Calculated properties

V2P (Pnma), r2SCAN structure, axes b < a < c
functional: r²SCAN + Boltzmann transport with a constant mean free path
remark: this method missed its lab check; the bands' parts of the mean Hall coefficient nearly cancel, so unequal scattering could change even its sign
apparent carrier density from the size of the mean Hall coefficient at 295 K: 5.35 ×10²² cm⁻³
Hall mobility at 295 K per nm of mean free path: 0.950 cm²/(V s)

NaPb3 (Pm-3m), r2SCAN structure
functional: r²SCAN + SOC + Boltzmann transport with a constant mean free path
remark: the same calculation in r2SCAN missed its lab check
apparent carrier density from the size of the mean Hall coefficient at 295 K: 2.09 ×10²² cm⁻³
Hall mobility at 295 K per nm of mean free path: 2.19 cm²/(V s)